Calculated properties

InGa2Sb3 in Cc
functional: r²SCAN+rVV10
r2SCAN-BTE phonon thermal conductivity at 300 K, maximised over all directions: 14.00 W m-1 K-1

AlGeTe3 in P-31m
functional: r²SCAN+rVV10
r2SCAN-BTE phonon thermal conductivity at 300 K, maximised over all directions: 5.03 W m-1 K-1

Cu2SiTe2S in Cmc21
functional: r2SCAN
r2SCAN-BTE phonon thermal conductivity at 300 K, maximised over all directions: 4.57 W m-1 K-1

BeCu2GeS4 in I-42m
functional: r2SCAN
r2SCAN-BTE phonon thermal conductivity at 300 K, maximised over all directions: 9.48 W m-1 K-1

CdLi2O2 in P-3m1
functional: r2SCAN
r2SCAN-BTE phonon thermal conductivity at 300 K, maximised over all directions: 7.16 W m-1 K-1

NdMoO4 in P21/c, temperature: 300
functional: r2SCAN
r2SCAN-BTE phonon thermal conductivity at 300 K, maximised over all directions: 2.71 W m-1 K-1
average LTC at 300 K excluding isotope scattering, from r2SCAN Boltzmann transport calculations: 2.56 W m-1 K-1
four-phonon scattering fraction for heat-carrying modes at 300 K from the Boltzmann transport equation with r2SCAN: 11.9 %
mean free path above which phonons carry half of the heat at 300 K (Boltzmann transport, r²SCAN): 9.6 nm
aa component of the lattice thermal conductivity tensor at 300 K (BTE with r2SCAN force constants): 2.55 W m-1 K-1
κ_ph(300 K) parallel to b from the Peierls–Boltzmann equation at the r²SCAN level: 2.42 W m-1 K-1

CaGa9ZrO18B in P6_3/m
functional: r2SCAN
r2SCAN-BTE phonon thermal conductivity at 300 K, maximised over all directions: 3.69 W m-1 K-1

AlGa3Sb4 in P-43m
functional: r2SCAN
r2SCAN-BTE phonon thermal conductivity at 300 K, maximised over all directions: 40.69 W m-1 K-1

SrTa8O14 in Pbam
functional: r2SCAN
r2SCAN-BTE phonon thermal conductivity at 300 K, maximised over all directions: 6.07 W m-1 K-1

Be2CaTe3 in Cc
functional: r2SCAN
r2SCAN-BTE phonon thermal conductivity at 300 K, maximised over all directions: 2.99 W m-1 K-1

AlZnAsSe in R3m
functional: r2SCAN
r2SCAN-BTE phonon thermal conductivity at 300 K, maximised over all directions: 19.25 W m-1 K-1
average LTC at 300 K excluding isotope scattering, from r2SCAN Boltzmann transport calculations: 19.08 W m-1 K-1
four-phonon scattering fraction for heat-carrying modes at 300 K from the Boltzmann transport equation with r2SCAN: 11.6 %
mean free path above which phonons carry half of the heat at 300 K (Boltzmann transport, r²SCAN): 96.7 nm
aa component of the lattice thermal conductivity tensor at 300 K (BTE with r2SCAN force constants): 19.25 W m-1 K-1
κ_ph(300 K) parallel to b from the Peierls–Boltzmann equation at the r²SCAN level: 19.25 W m-1 K-1

CdCu2SiTe2Se2 in Fmm2
functional: r2SCAN
r2SCAN-BTE phonon thermal conductivity at 300 K, maximised over all directions: 3.35 W m-1 K-1

neodymium tantalate (NdTaO4) in P2_1/c
functional: r2SCAN
r2SCAN-BTE phonon thermal conductivity at 300 K, maximised over all directions: 4.39 W m-1 K-1

IrFeO4 in P2/c, temperature: 300
functional: r2SCAN
remark: without scattering by electrons or spins; metallic, and in good metals electrons carry most of the heat; the lattice part leaves out scattering by electrons, so may be too high
r2SCAN-BTE phonon thermal conductivity at 300 K, maximised over all directions: 17.07 W m-1 K-1
average LTC at 300 K excluding isotope scattering, from r2SCAN Boltzmann transport calculations: 13.32 W m-1 K-1
aa component of the lattice thermal conductivity tensor at 300 K (BTE with r2SCAN force constants): 11.70 W m-1 K-1
κ_ph(300 K) parallel to b from the Peierls–Boltzmann equation at the r²SCAN level: 11.41 W m-1 K-1
lattice thermal conductivity along the c axis at 300 K (BTE, r2SCAN): 16.66 W m-1 K-1

Zn5In2S8 in I-4m2
functional: r2SCAN
r2SCAN-BTE phonon thermal conductivity at 300 K, maximised over all directions: 10.39 W m-1 K-1

LaGe in Cmcm, temperature: 300
functional: r2SCAN
remark: without scattering by electrons or spins; metallic, and in good metals electrons carry most of the heat; the lattice part leaves out scattering by electrons, so may be too high
r2SCAN-BTE phonon thermal conductivity at 300 K, maximised over all directions: 6.76 W m-1 K-1
average LTC at 300 K excluding isotope scattering, from r2SCAN Boltzmann transport calculations: 5.81 W m-1 K-1
aa component of the lattice thermal conductivity tensor at 300 K (BTE with r2SCAN force constants): 6.76 W m-1 K-1
κ_ph(300 K) parallel to b from the Peierls–Boltzmann equation at the r²SCAN level: 3.96 W m-1 K-1
lattice thermal conductivity along the c axis at 300 K (BTE, r2SCAN): 6.05 W m-1 K-1

InScS3 in R-3
functional: r²SCAN+rVV10
r2SCAN-BTE phonon thermal conductivity at 300 K, maximised over all directions: 3.63 W m-1 K-1

Lu2CaO4 in Pnma
functional: r2SCAN
r2SCAN-BTE phonon thermal conductivity at 300 K, maximised over all directions: 5.26 W m-1 K-1
lattice thermal conductivity enhancement on isotopic purification at 300 K (r2SCAN): 0.34 %

LiNbO3-type magnesium metatitanate
functional: r2SCAN
r2SCAN-BTE phonon thermal conductivity at 300 K, maximised over all directions: 12.75 W m-1 K-1

In2Ag2SeS3 in C2
functional: r2SCAN
r2SCAN-BTE phonon thermal conductivity at 300 K, maximised over all directions: 0.98 W m-1 K-1

HfBa6O8 in Fm-3m
functional: r2SCAN
r2SCAN-BTE phonon thermal conductivity at 300 K, maximised over all directions: 1.84 W m-1 K-1

wolframite-type gallium tantalate in P2/c, temperature: 300
functional: r2SCAN
r2SCAN-BTE phonon thermal conductivity at 300 K, maximised over all directions: 11.81 W m-1 K-1
average LTC at 300 K excluding isotope scattering, from r2SCAN Boltzmann transport calculations: 9.55 W m-1 K-1
four-phonon scattering fraction for heat-carrying modes at 300 K from the Boltzmann transport equation with r2SCAN: 3.6 %
mean free path above which phonons carry half of the heat at 300 K (Boltzmann transport, r²SCAN): 37.9 nm
aa component of the lattice thermal conductivity tensor at 300 K (BTE with r2SCAN force constants): 9.95 W m-1 K-1
κ_ph(300 K) parallel to b from the Peierls–Boltzmann equation at the r²SCAN level: 6.82 W m-1 K-1

PbSb2O6-type calcium metaantimonate
functional: r2SCAN
r2SCAN-BTE phonon thermal conductivity at 300 K, maximised over all directions: 16.60 W m-1 K-1

magnesium selenite (MgSeO3) in Pnma
functional: r2SCAN
r2SCAN-BTE phonon thermal conductivity at 300 K, maximised over all directions: 6.28 W m-1 K-1

Sn2Zn2Sb3As in C2
functional: r²SCAN+rVV10
r2SCAN-BTE phonon thermal conductivity at 300 K, maximised over all directions: 11.04 W m-1 K-1

Cu6TaNbSe8 in F-43m
functional: r2SCAN
r2SCAN-BTE phonon thermal conductivity at 300 K, maximised over all directions: 5.76 W m-1 K-1

hafnium oxysulfide (HfOS) in P2_13
functional: r2SCAN
r2SCAN-BTE phonon thermal conductivity at 300 K, maximised over all directions: 9.01 W m-1 K-1

AgCdGaTe3 in C2221, temperature: 300
functional: r2SCAN
r2SCAN-BTE phonon thermal conductivity at 300 K, maximised over all directions: 2.01 W m-1 K-1
average LTC at 300 K excluding isotope scattering, from r2SCAN Boltzmann transport calculations: 1.80 W m-1 K-1
four-phonon scattering fraction for heat-carrying modes at 300 K from the Boltzmann transport equation with r2SCAN: 20.9 %
mean free path above which phonons carry half of the heat at 300 K (Boltzmann transport, r²SCAN): 91.7 nm
aa component of the lattice thermal conductivity tensor at 300 K (BTE with r2SCAN force constants): 1.55 W m-1 K-1
κ_ph(300 K) parallel to b from the Peierls–Boltzmann equation at the r²SCAN level: 1.82 W m-1 K-1

ZnBeS2 in I-42d, temperature: 300, grain: 250
functional: r2SCAN
r2SCAN-BTE phonon thermal conductivity at 300 K, maximised over all directions: 21.20 W m-1 K-1
average LTC at 300 K excluding isotope scattering, from r2SCAN Boltzmann transport calculations: 22.21 W m-1 K-1
four-phonon scattering fraction for heat-carrying modes at 300 K from the Boltzmann transport equation with r2SCAN: 7.0 %
mean free path above which phonons carry half of the heat at 300 K (Boltzmann transport, r²SCAN): 243.1 nm
aa component of the lattice thermal conductivity tensor at 300 K (BTE with r2SCAN force constants): 21.20 W m-1 K-1
κ_ph(300 K) parallel to b from the Peierls–Boltzmann equation at the r²SCAN level: 21.20 W m-1 K-1

chalcopyrite copper gallium selenide
functional: r2SCAN
r2SCAN-BTE phonon thermal conductivity at 300 K, maximised over all directions: 8.81 W m-1 K-1

BaMo2O12As2 in P2_1/c
functional: r2SCAN
r2SCAN-BTE phonon thermal conductivity at 300 K, maximised over all directions: 2.67 W m-1 K-1

Lu4Zr3O12 in P-1
functional: r2SCAN
r2SCAN-BTE phonon thermal conductivity at 300 K, maximised over all directions: 5.61 W m-1 K-1